Computed values

Q: What does PBE give for MnPdCoPt₅ (#25) (same cell size and shape as MnPdCoNi₅)?
A: The density of states within about 0.2 eV of the Fermi level is 1.075 states/eV per atom, the spin polarisation near the Fermi level is 27.21 % and the largest spin moment on one atom is 2.139 μB.

Task: estimate the MACE-MPA-0 (machine-learned potential) result for Cu4Sc3GaO8 (P-3m1).
Answer: lowest optical phonon at the zone centre (negative if imaginary) 30.14 cm⁻¹

Task: estimate the HSE06 result for TaCl₂Br₂ (#8) (pressurized to 3 GPa).
Answer: calculated band gap 1.85 eV

Task: estimate the rigid-ion Morse (force field) result for tetragonal rutile SnO₂ (uniaxial strain ∥ [001]: -3%, transverse dimensions constant).
Answer: energy relative to the unstrained cell 14.98 meV/atom and uniaxial stress, positive in tension -13.71 GPa

Q: What does PBEsol give for ordered K₀.₅Na₀.₅TaSe₃ (#123)?
A: The volume is 25.5 Å³ per atom.

Q: What does PBE+U give for Na₄Cr₃FeO₈ (#5)?
A: The formation energy is -2.15 eV per atom.

Q: What does PBEsol give for HfSn₃O₈ (#21) (same cell size and shape as HfTi₃O₈)?
A: The lowest optical phonon at the zone centre (negative if imaginary) is -150.8 cm⁻¹, the mean electronic relative permittivity is 3.837 and the long-wavelength refractive index (mean over directions) is 1.959.

Q: What does PBE give for In₃As₂Sb (#156)?
A: The bulk modulus is 44 GPa.

Q: What does PET-OMat-S (machine-learned potential) give for Ga₆As₃PSb₂ (#1)?
A: The volume is 25.2 Å³ per atom.

Q: What does HSEsol give for a nanosheet of BiSbSeTe₂ (+2% equibiaxial in-plane strain)?
A: The electron affinity is 4.84 eV.

Task: estimate the PBEsol result for ordered Sn₀.₅Si₀.₅C₄ (#8).
Answer: formation energy 0.74 eV per atom

Task: estimate the GFN1-xTB (tight binding) result for a nanosheet of ordered W₀.₅Mo₀.₅S₂ (-0.5% equibiaxial in-plane strain).
Answer: mean electron effective mass 0.52 electron masses